Calculated properties

cubic manganese mononitride [F-43m] was studied in r2SCAN, where its elastic shear modulus equals 38 GPa and its Young's modulus equals 106 GPa.
Within r2SCAN, Ta2Cr2C3 [C2/m] is found to have an elastic shear modulus of 156 GPa and a Young's modulus of 379 GPa.